rev-vdW-DF2 predicts that HCOOH adsorbed on Rh(211) precovered with 1.7 (MeCp) per nm² (1.78 nm² cell) (remark: the layer has a lower arrangement that the search missed) has a net Bader charge of the adsorbate of -0.06 e, an adsorption-induced work function change of -0.16 eV and a highest-frequency harmonic mode of the adsorbate of 2992 cm-1. rev-vdW-DF2 gives RuO4 adsorbed on Ru(10-15) precovered with 5.9 Si per nm² (1.35 nm² cell) a net Bader charge of the adsorbate of -2.88 e, an adsorption-induced work function change of 0.34 eV and a highest-frequency harmonic mode of the adsorbate of 670 cm-1. rev-vdW-DF2 gives CH3CH(CH3)OH adsorbed on Mo(110) precovered with 4.5 N(CH3)2 per nm² (1.12 nm² cell) a net Bader charge of the adsorbate of -0.01 e, an adsorption-induced work function change of -0.36 eV and a highest-frequency harmonic mode of the adsorbate of 3655 cm-1. rev-vdW-DF2 gives SiOC(CF3)(CHC(CF3)(O)) on Ir(100) (remark: some starts fell apart, so it may be short-lived) a net Bader charge of the adsorbate of 0.40 e, an adsorbate-induced work function change, one adsorbate per 1.86 nm² of 0.03 eV and a highest-frequency harmonic mode of the adsorbate of 3004 cm-1.